Formula & Symmetry & Case & Functional & Remark & Principal ⁷⁵As hyperfine value (smallest in size) [MHz] & Principal ⁷⁵As hyperfine value (middle in size) [MHz] & Principal ⁷⁵As hyperfine value (largest in size) [MHz] \\
\hline
zinc-blende gallium monoarsenide & F$\bar{4}$3m, cubic & Te$_\text{As}$-V$_\text{Ga}$ complex, charge -1, spin 1/2, about Cs symmetry, nucleus: As with 4 Ga at 2.45 to 2.48 Å, 4.06 Å from the atom with the most spin, mean of 2 alike & HSE06 & sensitive to the k-mesh; the isotropic part lacks core polarization; in a test radical the isotropic part was over 25% off the all-electron value & 1.25 & 2.24 & 58.7 \\